According to G0W0@ωB97X-D3(BJ)//ωB97X-D3(BJ), gaseous InH2(NiPr2) (name: (diisopropylamido)dihydridoindium) (remark: not checked against measurements) has an electron binding energy of occupied level 8, numbered downward from the highest with degenerate levels taken together of 13.6 eV, an electron binding energy of occupied level 9, numbered downward from the highest with degenerate levels taken together of 14.0 eV, an electron binding energy of occupied level 10, numbered downward from the highest with degenerate levels taken together of 14.4 eV, an electron binding energy of occupied level 11, numbered downward from the highest with degenerate levels taken together of 14.7 eV, an electron binding energy of occupied level 12, numbered downward from the highest with degenerate levels taken together of 15.4 eV and an electron binding energy of occupied level 13, numbered downward from the highest with degenerate levels taken together of 16.4 eV. At the G0W0@ωB97X-D3(BJ)//ωB97X-D3(BJ) level, gaseous ZnCl(OAc) (name: (acetato)chlorozinc) (remark: not checked against measurements) shows an electron binding energy of occupied level 8, numbered downward from the highest with degenerate levels taken together of 15.0 eV, an electron binding energy of occupied level 9, numbered downward from the highest with degenerate levels taken together of 16.5 eV, an electron binding energy of occupied level 10, numbered downward from the highest with degenerate levels taken together of 16.6 eV, an electron binding energy of occupied level 11, numbered downward from the highest with degenerate levels taken together of 16.6 eV, an electron binding energy of occupied level 12, numbered downward from the highest with degenerate levels taken together of 18.2 eV and an electron binding energy of occupied level 13, numbered downward from the highest with degenerate levels taken together of 18.5 eV.